crystal	case	functional	remark	change in E_ads with respect to the pristine surface (positive = less strongly bound) [eV]
adsorbed CH3OH on Ru(0001) bearing 1.3 preadsorbed 2,3-dimethylbutadiene (dmbd) molecules per nm²	1.59 nm² cell, dmbd: 2,3-dimethylbutadiene	optB88-vdW//rev-vdW-DF2	the same calculation in rev-vdW-DF2 missed its lab check on clean surfaces; the clean surface's cell may differ in width	0.10
SiH2CH3* on Ni/Si-terminated NiSi(111) with 1.9 EtCp/nm²	1.54 nm² cell	r²SCAN+rVV10//rev-vdW-DF2	the same calculation in rev-vdW-DF2 missed its lab check on clean surfaces; the clean surface's cell may differ in width	0.06
MoH2(EtCp)2 adsorbed on Mo(110) precovered with 9.1 CO per nm²	1.75 nm² cell	r²SCAN+rVV10//rev-vdW-DF2	the same calculation in rev-vdW-DF2 missed its lab check on clean surfaces; an adsorbate's ring lies on the surface, and has nearly left its metal; an adsorbed state may be short-lived; it may split as it lands	1.51
CH3 on the hfac-covered Rh(211) surface (1.7 hfac nm⁻²)	1.78 nm² cell, hfac: hexafluoroacetylacetonate	RPBE//rev-vdW-DF2	the same calculation in rev-vdW-DF2 missed its lab check on clean surfaces; the layer has a lower arrangement that the search missed; the search may have missed a lower arrangement of the layer; the clean surface's cell may differ in width	-0.04
N2H4 on Ir(111) with 2.5 Me-amd nm⁻² preadsorbed	1.61 nm² cell, Me-amd: N,N'-dimethylacetamidinate	r²SCAN+rVV10//rev-vdW-DF2	the same calculation in rev-vdW-DF2 missed its lab check on clean surfaces; the clean surface's cell may differ in width	0.53